First-principles data

Task: estimate the transition-state theory on r2SCAN+rVV10 result for the reaction [CHO2]* + HfCl4 → Cl* + [CHO2]HfCl3* at a full inhibitor layer of HCOOH (bound by HCOOH + OH* → CHO2* + H2O; 6.7 per nm²) on amorphous HfO2 with 6.7×10¹⁴ OH/cm² (1.19 nm² cell, gas at 10 Pa) (remark: not checked against measurements; from a constrained structure, not a true saddle; in the adsorbed product the ligand only bridges to the surface; no saddle was found; one patch of a glass that a learned potential made; the product can fall back, so it assumes a further step that takes 1 s; with estimated vibrations).
Answer: log10 of the net rate per site in s⁻¹ at 150 °C, ignoring competing reactions 0.7, log10 of the net rate per site in s⁻¹ at 250 °C, ignoring competing reactions -1.9 and log10 of the net rate per site in s⁻¹ at 350 °C, ignoring competing reactions -3.8

Q: What does r2SCAN+rVV10 give for the reaction [C2H5S2]* + Ru(tmm)(CO)3 → [C2H5S2]Ru(tmm)(CO)2* + CO (Ru(tmm)(CO)3 = tricarbonyl(trimethylenemethane)ruthenium) at a full inhibitor layer of 1,2-ethanedithiol (bound by ethanedithiol → C2H5S2* + ½ H2; 3.2 per nm²) on clean (0001) surface of ruthenium (1.57 nm² cell) (remark: not checked against measurements; a spectator ligand has slipped on or left its metal)?
A: The reaction energy to the adsorbed products, relative to the separated reactants is -0.90 eV.

Task: estimate the transition-state theory on optB88-vdW//r2SCAN+rVV10 result for H2 adsorbed on TiN(111), with a full layer of O in the places of the next N, and H on one O in three, carrying the product of O-H* + RuCpEt(CO)2 → O-RuEt(CO)2* + CpH (0.93 nm² cell, gas at 10 Pa) (remark: not checked against measurements; the precursor's own reaction is doubtful).
Answer: common logarithm of the fraction of sites occupied by the intact molecule at equilibrium at 250 °C, disregarding reactions -7.4

Task: estimate the r2SCAN+rVV10 result for the reaction AlCl3 → AlCl2* + Cl* at a full inhibitor layer of aniline (bound by aniline → C6H6N* + ½ H2; 5.4 per nm²) on clean (111) surface of copper (1.48 nm² cell) (remark: not checked against measurements; an inhibitor lifts off the surface, over an unknown barrier; includes a rearrangement of the surface; the top may be a constrained point on the way into the layer).
Answer: TS energy relative to separated reactants 0.02 eV and inhibitor-induced shift in transition-state energy (inhibited minus uninhibited surface, each at its best site) 1.45 eV

Task: estimate the transition-state theory on optB88-vdW//r2SCAN+rVV10 result for the reaction Hf(NMe2)4 → Hf(NMe2)3* + NMe2* (Hf(NMe2)4 = tetrakis(dimethylamido)hafnium) at a full inhibitor layer of CF3C2H4SH (bound by CF3C2H4SH → C3H4SF3* + ½ H2; 6.1 per nm²), less one molecule per cell, on bare W(110) (1.48 nm² cell, gas at 10 Pa) (remark: not checked against measurements; a surface atom is drawn up, over an unknown barrier; from a constrained structure, not a true saddle; the final products' energy is unknown; the reference layer relaxed to a lower form; with estimated vibrations).
Answer: log10 of the net rate per site in s⁻¹ at 150 °C, ignoring competing reactions -56.1, log10 of the net rate per site in s⁻¹ at 250 °C, ignoring competing reactions -46.8 and log10 of the net rate per site in s⁻¹ at 350 °C, ignoring competing reactions -40.4

Q: What does optB88-vdW//r2SCAN+rVV10 give for the reaction C6H6N* + H2 → aniline + H* at a full inhibitor layer of aniline (bound by aniline → C6H6N* + H*; 1.4 per nm²) on dried a-SiO2 substrate with strained Si exposed at the surface and free OH at 1.4 groups/nm² (1.45 nm² cell) (remark: r2SCAN+rVV10 missed its lab check on layers' densities and losses; a higher saddle may lie on the way; a lower path may exist; one patch of a glass that a learned potential made; the slab has a lower form)?
A: The activation energy from the adsorbed state is 2.40 eV and the TS energy relative to separated reactants is 2.30 eV.